crystal  case  theory  remark  areal number density of film O to electrode Ti contacts [per nm²]  closest O(film)···Ti(electrode) contact [angstrom]  avg. contact length, film O to electrode Ti [angstrom]  areal number density of film Zr to electrode Ti contacts [per nm²]  closest Zr(film)···Ti(electrode) contact [angstrom]  avg. contact length, film Zr to electrode Ti [angstrom]
short-circuited TiN(111)/Hf0.5Zr0.5O2(001)/TiN(111) capacitor with a polar Pca2_1 film and Ti-terminated electrodes  8 cation planes thick, ordered alloy, rock-salt TiN strained to fit the film, abrupt single-domain model, polarization counted from cubic fluorite, with Nb in place of all the outermost cations and 1/2 O added for each outermost cation at its top interface, polarized toward the top interface, at the interface that the polarization points away from  r²SCAN+rVV10  not checked against measurements  22.7  2.08  2.15  12.6  2.92  3.42
short-circuited TiN(111)/ZrO2(001)/TiN(111) capacitor with a polar Pca2_1 film and Ti-terminated electrodes  8 cation planes thick, rock-salt TiN strained to fit the film, abrupt single-domain model, polarization counted from cubic fluorite, with 1 O added for each outermost cation at its top interface, polarized toward the top interface, at the interface that the polarization points away from  r²SCAN+rVV10  not checked against measurements  22.5  2.08  2.15  26.3  2.95  3.48